## dried amorphous SiO2, with strained, exposed Si and 1.4 free OH per nm², reaction GeH4 → GeH3* + H* (opening one of the surface's Si-O bonds), 1.45 nm² cell
HSE06-D3(BJ)//r²SCAN+rVV10 results
remark: r2SCAN+rVV10 missed its lab check on barriers; one patch of a glass that a learned potential made; the slab has a lower form
activation energy from the adsorbed state: 0.61 eV
transition-state level, with the zero of energy at the separated reactants: 0.20 eV